| Crystal | Symmetry | Case | Method | Result |
|---|---|---|---|---|
| Ir3CuAl4 | I4/mmm | I4/mmm order with 50% unlike pairs | DFT (PBEsol) | B_0 214 GPa |
| Se4SnTa2 | Imm2, orthorhombic | (100) biaxial strain, ε = +2.4% | r2SCAN meta-GGA | V/N 25 Å^3/atom |
| Cu4I3Cl | P-43m | - | GFN1-xTB (tight binding) | reciprocal of the direction-averaged inverse hole effective mass 1.102 m₀ |
| CoRh8 | I4/mmm, tetragonal | - | PET-OMat-S (machine-learned potential) | elastic tensor component C44 168.0 GPa; VRH Poisson's ratio 0.250; polycrystalline longitudinal sound velocity 5.837 km s⁻¹; polycrystalline transverse sound velocity 3.369 km s⁻¹; elastic-constant Debye temperature T_D 464.8 K |
| AsLa2Ni | Pnma, orthorhombic | - | r2SCAN meta-GGA | volumetric mass density 6.883 g/cm³; average nearest-neighbor distance ⟨d_NN⟩ 2.674 Å; unit cell dimension a 7.903 Å; cell parameter along the b axis 4.393 Å; c-axis lattice parameter 11.44 Å; d_avg (As site to first-shell neighbours) 2.527 Å |
| Ga5HfIr | P4/mmm, tetragonal | - | r2SCAN+D3(BJ)+SOC | electronic density of states near the Fermi level (within about 0.2 eV) 0.341 states/eV per atom |
| Ba3Pd8Pt | R-3m, rhombohedral | - | r2SCAN meta-GGA | V/N 20 Å^3/atom |
| C2Hf2NTa | Imm2, orthorhombic | - | DFT (PBEsol) | E_form -1.2 eV/atom |
| F6RuY | R-3m, rhombohedral | - | r2SCAN meta-GGA | volumetric mass density 5.419 g/cm³; average nearest-neighbor distance ⟨d_NN⟩ 2.031 Å; unit cell dimension a 6.753 Å; c-axis lattice parameter 7.077 Å; ⟨d_NN⟩ (Y site, 12-fold coordination) 2.547 Å |
| Cd3GeS3Te | Amm2 | -4.5% biaxial strain in the (001) plane | DD-r2SCANH | calculated E_gap 1.6 eV |
| CH5NS2 | Pc | at 4 GPa | r2SCAN+D3(BJ) | calculated E_gap 1.5 eV |
| Mg3LiCu2 | P4/mmm | - | DFT (PBEsol) | V/N 16 Å^3/atom |
| Y3ScO6 | R3 | -1.6% uniaxial strain along [0001] | DFT (PBEsol) | electron effective mass 0.65 m₀ |
| C2Cl4N3P | Cmcm | at 1.5 GPa | DFT-LDA | V/N 16 Å^3/atom |
| ordered K2LiAl0.5Ga0.5P2 | I222, orthorhombic | at 2 gigapascals | HSE06 hybrid DFT | calculated lowest direct band-gap energy E_dir 2.779 eV |
| PbCO3 | Pmmn | on the lattice of BaCO3 | HSE06 hybrid DFT | electron effective mass 1.00 m₀ |